TaNb3W2Mo6 in Immm (at 3 GPa) was studied in DFT (PBEsol), where its N(E) within ~0.4 eV of E_F equals 0.503 states/eV per atom. Within DFT (PBEsol), ordered PtCoSi0.75Ge0.25 in Pm, No. 6 is found to have a N(E) within ~0.4 eV of E_F of 0.671 states/eV per atom, a spin polarization P close to the Fermi level of -28.74 % and a maximum local spin moment of 0.810 μ_B. NiPtSi2 in Pm, No. 6 (biaxial ε_∥ = -0.8%, (001) plane) was studied in AM05, where its N(E) within ~0.4 eV of E_F equals 0.297 states/eV per atom. Pd3Zn8 in C2/m, No. 12 was studied in HISS, where its N(E) within ~0.4 eV of E_F equals 0.209 states/eV per atom. Ba6N6ORe2 in R-3, No. 148 was studied in HSE06 hybrid DFT, where its N(E) within ~0.4 eV of E_F equals 0.375 states/eV per atom and its maximum local spin moment equals 0.096 μ_B. Within optB88-vdW, Cu3NiTi12 in I4/mmm, No. 139 (-1% uniaxial deformation along [110]) is found to have a N(E) within ~0.4 eV of E_F of 1.074 states/eV per atom. Co2Ag2CuNi in C2/m was studied in DFT-LDA, where its N(E) within ~0.4 eV of E_F equals 1.069 states/eV per atom, its spin polarization P close to the Fermi level equals -64.65 % and its maximum local spin moment equals 1.655 μ_B. Ti5W3CN3 in Imm2 (at 8 GPa) was studied in DFT (PBEsol), where its N(E) within ~0.4 eV of E_F equals 0.587 states/eV per atom. Within HSE06 hybrid DFT, AlC2Hf7N2 in Pmm2, No. 25 (biaxial ε_∥ = -1.5%, (001) plane) is found to have a N(E) within ~0.4 eV of E_F of 0.323 states/eV per atom. Within MGGAC, Al3In4NSb6 in R3m, No. 160 is found to have a N(E) within ~0.4 eV of E_F of 0.088 states/eV per atom. ordered TiVSi2As1.5P0.5 in I4mm, No. 107 was studied in r2SCAN meta-GGA, where its N(E) within ~0.4 eV of E_F equals 0.339 states/eV per atom, its polycrystalline shear modulus in the Voigt-Reuss-Hill approximation equals 112.0 GPa, its E_VRH equals 268.3 GPa, its elastic stiffness c11 equals 342.5 GPa, its elastic stiffness c12 equals 36.47 GPa and its elastic stiffness c13 equals 64.82 GPa. Within TASK, AlAsGa6N6 in R3m, No. 160 (at 2 gigapascals) is found to have a N(E) within ~0.4 eV of E_F of 0.120 states/eV per atom.